Computed values

Within r²SCAN+rVV10 on rescaled r²SCAN geometries, an interstitial Cl atom in cubic W (Pm-3n) (Cl absorbed from Cl2 gas into its preferred site, coordinated to 5 W) (remark: not checked against measurements) is found to have an E_sol (no ZPE) of 6.18 eV and an impurity solution energy after r2SCAN zero-point correction of 6.25 eV.

Zn/Si co-doped zinc-blende Al0.67Sc0.33N (4.17% Zn and 4.17% Si, as fractions of cation sites) (fully relaxed, single Al28Sc16Si2Zn2N48 SQS) was studied in r²SCAN+rVV10 (remark: not checked against measurements), where its energy relative to the wurtzite phase equals 91.1 meV per formula unit.